Simulation summary

According to Stillinger-Weber (force field), Cd4Zn2S3Te3 [P3m1] has an elastic constant C44 of 27.09 GPa, a Poisson's ratio (Hill) of 0.283, a longitudinal wave velocity of the polycrystalline aggregate of 4.204 km/s, a polycrystalline shear wave velocity of 2.312 km/s and a Debye characteristic temperature from elastic data of 254.5 K.